{"compound": "aqueous cleavage of the B-N bond of B(OH)2-NHBH2 (a cluster model of boron nitride) by HF with H3O⁺", "system": "3 further explicit waters, etchant at 1 mol/L, its parts already together, an alternative to the lowest path found, associative path", "method": "PBE0-D3(BJ)/SMD//B3LYP-D4", "remark": "this method missed its lab check", "Δ‡G at 25 °C (greatest increase from the reactants or any preceding local minimum) [kJ/mol]": 64.7}
{"compound": "α-cristobalite SiO₂(101) with 4.9 Q³ silanols/nm²", "system": "N atom (in C2H6NSi; bonded to 2 C and Si; accepting an H bond from O) of the adsorbed product of the step O-SiH(NMe2)2* → O-SiH(NMeCH2)* + HNMe2 (earlier: SiH(NMe2)3 binds at O-H and loses NMe2 as HNMe2), coverage 0.61 per nm²", "method": "HSE06 ΔSCF on r²SCAN+rVV10 geometries", "remark": "its lab check passed, but had no case like this; the product may have lower forms", "N 1s XPS peak position on a binding-energy scale zeroed at the adsorbate-free surface's vacuum level and calibrated with one measured line [eV]": 404.48}
{"compound": "gaseous SbF3", "method": "PBE0-D3(BJ)", "d_Sb-F (central atom-ligand bond) [Å]": 1.886, "intrinsic atomic orbital charge on the central Sb [e]": 1.75, "net Bader charge on the Sb center [e]": 2.14}
{"compound": "TlCu4S3", "space_group": "P4/mmm", "system": "r2SCAN structure", "method": "r²SCAN + Boltzmann transport with a constant mean free path", "remark": "not checked against measurements", "orbital contribution to the transverse MR ratio (3-axis avg., B·λ = 100 T·nm) [%]": 1.6, "orbital contribution to the transverse MR ratio (3-axis avg., B·λ = 1000 T·nm) [%]": 53, "three-axis-averaged longitudinal orbital magnetoresistance at Bλ = 100 T·nm [%]": 0.75, "three-axis-averaged longitudinal orbital magnetoresistance at Bλ = 1000 T·nm [%]": 15}
{"compound": "a free-standing (101) film of 8 cation layers cut from polar orthorhombic (Pca21) HfO2", "system": "polar axis c, at -1.5% biaxial strain, bare, faces named by its polarization as cut", "method": "r²SCAN+rVV10", "remark": "not checked against measurements; the film left that phase as it relaxed, and what it became depends on the search", "average bond length of 2-fold coordinated O at the positive polar surface [Å]": 1.98, "average Bader charge of 2-fold coordinated O on the positive polar surface [e]": -1.23, "average bond length of 3-fold coordinated O at the positive polar surface [Å]": 2.10, "average Bader charge of 3-fold coordinated O on the positive polar surface [e]": -1.30}
{"compound": "the reaction CCO* → CO* + C* on Co(0001)", "method": "harmonic transition-state theory on optB88-vdW//rev-vdW-DF2", "remark": "the same calculation in rev-vdW-DF2 missed its lab check on barriers", "lg(k_fwd/s⁻¹) at 200 °C": 5.4, "lg(k_fwd/s⁻¹) at 300 °C": 6.6, "lg(k_fwd/s⁻¹) at 400 °C": 7.5, "lg(k_rev/s⁻¹) at 300 °C, site-normalised, unit coverages": 5.2}
{"compound": "dissociative attachment process e + WF₂Cl₂ → F + WFCl₂⁻ in the gas phase", "method": "B2GP-PLYP-D3(BJ)//ωB97X-D3(BJ)", "remark": "not checked against measurements; a ground state's spin is unsure", "thermochemical onset at 0 K [eV]": 3.61}
{"compound": "reaction Ru(cymene)(chd)* → Ru(cyclo[C(C(CH3)2)CHCHC(CH3)CHCH])(chd)* + H* on Ru(0001) precovered with 0.6 cymene per nm²", "system": "1.59 nm² cell, chd: 1,3-cyclohexadiene, cymene: p-cymene", "method": "harmonic transition-state theory on r²SCAN+rVV10//rev-vdW-DF2", "remark": "the same calculation in rev-vdW-DF2 missed its lab check on clean surfaces' barriers; any barrier to entering the layer is left out; may be too fast, as any rise to the separated fragments isn't counted", "log₁₀ of the reaction probability per gas-surface collision at 300 °C, without blocking by the layer": 0.0}